{"formula": "ordered Hf0.5Zr0.5O2", "sg": "Pc", "case": "defect pair of an oxygen-site vacancy and a substitutional tungsten impurity at the hafnium site (V_{O}–W_{Hf}), an ordered alloy", "xc": "HSE06 hybrid DFT", "transition level above valence band (+1/0) [eV]": 3.77, "transition level below conduction band (+1/0) [eV]": 1.81, "transition level above valence band (0/-2) [eV]": 4.56, "transition level below conduction band (0/-2) [eV]": 1.03}
{"formula": "C10H18O10Sr", "sg": "P-1", "xc": "r²SCAN+rVV10", "calculated layer band gap [eV]": 4.86, "calculated layer least direct gap [eV]": 4.96}
{"formula": "m-ZrO2", "case": "defect pair of an oxygen interstitial and a substitutional titanium impurity at the zirconium site (O_{i}–Ti_{Zr})", "xc": "HSE06 hybrid DFT", "binding energy (positive if they attract) (Fermi level at mid-gap) [eV]": 0.28, "binding energy (positive if they attract) (between neutral defects) [eV]": 0.04}
{"formula": "lanthanum silver oxide (La3AgO6)", "sg": "P2/m", "case": "silver interstitial (Ag_{i}), in equilibrium with the phases into which the crystal would decompose", "xc": "r²SCAN with HSE06 band edges", "remark": "further charges may be stable", "formation energy with Fermi level at valence band top (charge +3) [eV]": -1.51, "formation energy with Fermi level at valence band top (charge +2) [eV]": -0.71, "formation energy with Fermi level at valence band top (charge +1) [eV]": 0.52, "formation energy with Fermi level at valence band top (charge 0) [eV]": 2.09, "formation energy with Fermi level at valence band top (charge -1) [eV]": 3.77}
{"formula": "wurtzite GaN", "case": "defect pair of a substitutional lithium impurity at the gallium site and a substitutional carbon impurity at the gallium site (Li_{Ga}–C_{Ga})", "xc": "r2SCAN meta-GGA", "lowest energy found relative to the nearest pair (charge -1, 4.5 Å apart) [eV]": 0.77}
{"formula": "cobalt gallium germanide (Co3Ga2Ge)", "sg": "Cmmm", "case": "(010) facet, outermost layer Ga, subsurface Co", "xc": "r2SCAN meta-GGA", "outer atoms move out from slab middle (Ga) [Å]": 0.13}
{"formula": "strontium tin telluride (SrSn4Te5)", "sg": "Immm", "case": "(103) facet, outermost layer half a layer of SrTe, subsurface SnTe", "xc": "r²SCAN+rVV10", "surface energy [J/m2]": 0.39}
{"formula": "CaZnO2", "sg": "Pna21", "case": "Cl on O's site, site 4a at 0.1 0.14 0.45, in the growth that favours it most", "xc": "r²SCAN with HSE06 band edges", "formation energy with Fermi level at valence band top (charge +1) [eV]": -1.77, "formation energy with Fermi level at valence band top (charge 0) [eV]": 2.00}
{"formula": "CdxFe1−xSe (x = 0.938)", "sg": "P6_3mc", "case": "randomly substituted solid solution", "xc": "r²SCAN+rVV10", "mean sizes of spin moments in atomic spheres (Fe) [μB]": 3.37}
{"formula": "Ca2GeS4", "sg": "Pnma", "case": "(010) surface, ending in half a plane of Ca over S", "xc": "r²SCAN+rVV10", "mean surface energy [J/m²]": 0.75, "filled surface states above valence top [eV]": 0.80, "mean tensile surface stress averaged over directions [N/m]": 0.2}
{"formula": "Heusler MnCo2Ge", "case": "(110) facet, outermost layer MnCo2Ge, subsurface MnCo2Ge", "xc": "r2SCAN meta-GGA", "tensile surface stress averaged over directions [N/m]": 1.6}
{"formula": "monoclinic Ga2S3", "sg": "Cc", "case": "interstitial H, in the growth that favours it most", "xc": "r²SCAN with HSE06 band edges", "formation energy with Fermi level at valence band top (charge +1) [eV]": -0.38, "formation energy with Fermi level at valence band top (charge -1) [eV]": 3.69}
{"formula": "monoclinic MgBa2Si2O7", "case": "substitutional phosphorus impurity at the silicon site (P_{Si})", "xc": "r²SCAN with HSE06 band edges", "unpaired electrons (charge +1)": 0.00, "unpaired electrons (charge 0)": 1, "unpaired electrons (charge -1)": 0.00}
{"formula": "monoclinic HfO2", "sg": "P21/c", "case": "Sn on Hf's site next to interstitial Cu", "xc": "HSE06 hybrid DFT", "remark": "shallow levels aren't counted", "highest stable charge [e]": 3}
{"formula": "A15 Zr3Sn", "sg": "Pm-3n", "case": "neutral Zr vacancy, Zr-rich", "xc": "r2SCAN meta-GGA", "unrelaxed formation energy [eV]": 1.92, "change of net moment [μB]": -2.2}
{"formula": "SnZn2GeN4", "sg": "Pmn2_1", "case": "(120) facet, outermost layer ZnN, subsurface Sn, N and ZnN, from the bulk band edges", "xc": "r2SCAN meta-GGA", "electron affinity [eV]": 4.14}